DFT results

formula & space group & system & theory & remark & result \\
\hline
a-Al$_{2}$O$_{3}$ with OH coverage of 7.2 nm⁻² & - & C atom (bonded to 3 H and C) of intact adsorbed HNEtMe, θ = 0.90 nm⁻² & r2SCAN ΔSCF on r2SCAN+rVV10 geometries & not checked against measurements; one small patch, and a learned potential made the glass; the surface is metastable, as it has a lower form & core-level C 1s binding-energy shift (relative to C bonded to 3 H and C in gaseous HNEtMe) 0.03 eV; initial-state part of the C 1s shift (relative to C bonded to 3 H and C in gaseous HNEtMe) 0.81 eV; final-state (screening) part of the C 1s shift (relative to C bonded to 3 H and C in gaseous HNEtMe) -0.78 eV \\
reaction Rh(cyclo[CH2CH2CHCHCH2CHCHCH])(acac)* → Rh(acac)* + cyclo[CH2CH2CHCHCH2CHCHCH]* on Rh(211) & - & acac: acetylacetonate & rev-vdW-DF2 & this method missed its lab check & activation barrier from the adsorbed reactant 0.50 eV \\
NaCl-type MgO & - & (001) epilayer, biaxial strain -2%, SG I4/mmm, pseudocubic a ≤ b, single domain, T = 0 K, const. strain & LDA & not checked against measurements; r2SCAN+rVV10 misses the rise in permittivity seen in real (Be,Mg)O films & mean static permittivity 9.06; static permittivity normal to the film 11.7; static permittivity along a 7.75; static permittivity along b 7.75; static permittivity along c 11.7 \\
RuSi & Pm-3m & random distribution of interstitial oxygen, c = 11.8/100 per lattice site & PBEsol & many defects may have changed form on relaxing; a cell changed shape, which a film might not allow & shortest distance from O to the nearest O 2.35 Å; shortest distance from O to the nearest Ru 2.03 Å; shortest distance from O to the nearest Si 1.67 Å; shortest distance from Ru to the nearest Ru 2.67 Å; shortest distance from Ru to the nearest Si 2.25 Å; shortest distance from Si to the nearest Si 2.50 Å \\
gaseous Ti(vinyl)(OMe)3 & - & name: trimethoxo(vinyl)titanium & ωB97M-V//ωB97X-D3(BJ) & - & Ti 3d share of the extra electron's orbital in the relaxed anion 79 %; C 2p share of the extra electron's orbital in the relaxed anion 8 %; O 2p share of the extra electron's orbital in the relaxed anion 4 %; share of the extra electron's orbital in the relaxed anion that lies outside the free atoms' occupied shells 7 %; root-mean-square radius of the extra electron's orbital in the relaxed anion 1.4 Å \\
Ir(111) with adsorbed C$_{6}$H$_{6}$ & - & - & r2SCAN+rVV10//rev-vdW-DF2 & the same calculation in rev-vdW-DF2 missed its lab check on binding energies & harmonic free energy of adsorption at 10 Pa (200 °C) -1.38 eV; harmonic free energy of adsorption at 10 Pa (300 °C) -1.10 eV; harmonic free energy of adsorption at 10 Pa (400 °C) -0.82 eV \\
bixbyite Y$_{2}$O$_{3}$(111) with 3.1 bridging OH nm⁻², after Cl substitution of 0.5 OH nm⁻² & - & 1.94 nm^2 surface supercell & HSE06//r2SCAN+rVV10 & - & shift of the vacuum level from the unmodified surface (against the potential deep in the slab) 0.35 eV \\
ZrCu$_{2}$Zn & Fm-3m & r2SCAN-relaxed structure & r2SCAN + spin-orbit coupling + Boltzmann transport with a constant mean free path & the same calculation in r2SCAN missed its lab check & ordinary weak-field Hall coefficient at 295 K (negative if electron-like) 3.45 ×10⁻¹⁰ m³/C \\
Ni-site Ru in amorphous Ni$_{50}$Ta$_{50}$ & - & averaged over sites & r²SCAN & not checked against measurements; a learned potential made the glass; only 2 sites gave a value & substitution energy (against bulk Ru and bulk Ni) 0.08 eV \\
NiAl & Pm-3m & compression ∥ [110], all other σ$_{ij}$ = 0 & r²SCAN & - & distance between the Ni-Ni neighbours that the load stretches most (at 0% compressive strain) 2.860 Å; distance between the Ni-Ni neighbours that the load stretches most (at 0.8% compressive strain) 2.878 Å; distance between the Ni-Ni neighbours that the load stretches most (at 2% compressive strain) 2.908 Å; distance between the Ni-Ni neighbours that the load stretches most (at 4% compressive strain) 2.969 Å; distance between the Ni-Ni neighbours that the load stretches most (at 6% compressive strain) 3.034 Å; distance between the Ni-Ni neighbours that the load stretches most (at 8% compressive strain) 3.111 Å \\
carbon-doped oxide (SiCOH) with one CH3 per Si (amorphous Si$_{22}$C$_{22}$O$_{33}$H$_{66}$ model) & - & one Xe atom, static structure, most stable location in one simulation box, center-to-nearest-atom distance in undisturbed glass: 2.01 Å, shortest contact: Xe···H 2.94 Å & r2SCAN+rVV10 & the glass is a bond-switching model & Bader charge of Xe 0.03 e; largest displacement of an atom of the glass 1.24 Å; strain energy of the glass 0.17 eV \\
zinc-blende SiC & - & Hf replacing C, q = +2, Hf relaxed off-site to a vacancy–interstitial-like geometry, no electron–phonon scattering, defect density 1e20 cm⁻³ & r2SCAN + T-matrix and Boltzmann transport & this method missed its lab check on dopants that give free carriers & mean phonon-defect scattering rate from the mass change alone (2 THz) 3.7 ns⁻¹; mean phonon-defect scattering rate from the mass change alone (3 THz) 44 ns⁻¹; mean phonon-defect scattering rate from the mass change alone (4 THz) 650 ns⁻¹; mean phonon-defect scattering rate from the mass change alone (6 THz) 150 ns⁻¹; mean phonon-defect scattering rate from the mass change alone (8 THz) 67 ns⁻¹; mean phonon-defect scattering rate from the mass change alone (12 THz) 78 ns⁻¹ \\
indium zinc oxide (amorphous, 1 In per 1 Zn) & - & In atom (neighbours O at 2.03, 2.11, 2.15, 2.27, 2.44 and 2.52 Å; nearest metal Zn at 3.27 Å; 2.04 Å from the defect) at an O vacancy (charge +2; the missing O was bonded to 3 In and 2 Zn; nearest metals In at 2.0 Å, In at 2.4 Å, Zn at 2.5 Å, Zn at 2.7 Å and In at 2.7 Å) & r²SCAN & such values missed their lab check, which had only other elements; a learned potential made the glass & quadrupole coupling C_Q of ¹¹⁵In -336 MHz; field-gradient asymmetry η 0.61 \\
amorphous Ga-Zn oxide (Ga:Zn = 1:2) & - & O atom (bonded to 1 Ga and 2 Zn; 3.78 Å from the defect) at an O vacancy (charge +2; the missing O was bonded to 1 Ga and 3 Zn; nearest metals Ga at 2.1 Å, Zn at 2.2 Å, Zn at 2.4 Å, Zn at 3.1 Å and Zn at 3.1 Å) & r²SCAN & not checked against measurements; a learned potential made the glass; without the cell's charged background, about 0.2 eV higher per unit of positive charge; with the core hole its sign may differ & initial-state O 1s binding-energy shift (relative to its element's mean in the defect-free film) -0.21 eV; initial-state O 1s binding-energy shift (relative to the same atom without the defect) 0.29 eV \\
monoclinic HfO2 & P21/c & N on O's site next to Si on Hf's site, charge 0, spin 1/2, on the O site with 4 Hf at a mean 2.20 Å, about C1 symmetry, nucleus: Hf with 6 O at 2.03 to 2.23 Å and 1 N at 2.44 Å, 2.44 Å from the atom with the most spin & HSE06 & this charge is never the stable one; the isotropic part lacks core polarization & isotropic ¹⁷⁷Hf hyperfine coupling a -0.74 MHz; axial ¹⁷⁷Hf hyperfine coupling b (A∥ = a + 2b) 2.66 MHz \\
Sc,Ta-codoped polar orthorhombic HfO$_{2}$ (Pca2₁) with 6.25% Sc and 6.25% Ta on the cation sites & - & fully relaxed, single Hf$_{28}$Sc$_{2}$Ta$_{2}$O$_{64}$ SQS & PBEsol & - & mean static permittivity (at fixed strain) 22.9; static permittivity along the long axis a (at fixed strain) 20.5; static permittivity along b (at fixed strain) 25.4; static permittivity along the polar axis c (at fixed strain) 22.8 \\
In-Ga-Zn oxide (amorphous, 1:2:1 metal atomic ratio) & - & In atom (bonded to 6 O at 2.06 to 2.61 Å), pristine, quenched model 4 & r2SCAN with semicore states & such values missed their lab check, which had only other elements; a learned potential made the glass & quadrupole coupling C_Q of ¹¹⁵In -223 MHz \\
β-Si3N4(0001) with 6.0 NH2 and 6.0 NH per nm² & - & band of the antisymmetric C-H stretch of CH3 bonded to Si (4 modes per cell) at the reacting site after the step N-H* + SiMe3(NMe2) → N-SiMe2(NMe2)* + CH4, 1.5 nm² cell & rev-vdW-DF2 & the product may have lower forms & mean length of the stretching bonds 1.103 Å \\
MeOH adsorbed on hydroxylated hexagonal La2O3(0001), with 10.0 OH per nm² & - & adsorbed without dissociation, 0.83/nm² & RPBE-D3//r2SCAN+rVV10 & not checked against measurements; one of several forms of this termination; the surface is metastable, as it has a lower form; a bond of the surface opens & adsorption energy (negative if bound) -0.90 eV \\
gas-phase reaction Al(EtCp) → AlH + cyclo[C(CHCH3)CHCHCHCH] & - & - & RPBE//PBE0-D3(BJ) & not checked against measurements & reaction enthalpy at 298 K 248.2 kJ/mol \\
bond scission in a free Mo(NH$_{2}$) molecule yielding Mo and NH$_{2}$ & - & - & PBE0-D3(BJ)//ωB97X-D3(BJ) & not checked against measurements; a structure keeps a stray imaginary mode & bond dissociation energy at 0 K 2.64 eV \\
Si(111), with one H on each top Si atom & - & etch step (*Si)GeH2Cl → *SiH + GeHCl(g) (GeHCl leaving), 1.15 nm² cell & r2SCAN+rVV10 & the saddle covers only part of the step & change in the cell's outward dipole (at the transition state, from the surface before the step) -0.06 e Å; Hirshfeld charge of the reacting Si atom (at the transition state) 0.05 e; Hirshfeld charge of the reacting Ge atom (at the transition state) 0.17 e; Hirshfeld charge of the reacting H atom (at the transition state) -0.06 e \\
reaction Ru(chd)(CO)2* → Ru(chd)(CO)* + CO* on Ru(0001) & - & chd: 1,3-cyclohexadiene & r2SCAN+rVV10//rev-vdW-DF2 & the same calculation in rev-vdW-DF2 missed its lab check & activation barrier from the adsorbed reactant 0.42 eV \\
bare α-quartz SiO2(0001), closed by siloxane bridges & - & band of the rock of CH3 bonded to N (mixed with the rock of CH3 bonded to C; rock of CH2 bonded to C and N; the higher in wavenumber of 2 such; 5 modes per cell) at the reacting site after the step Hf(NEtMe)4 → Hf(NEtMe)3* + NEtMe*, supercell cross-section 1.4 nm² & r2SCAN+rVV10 & the product may have lower forms & share of the named motion in the band 41 % \\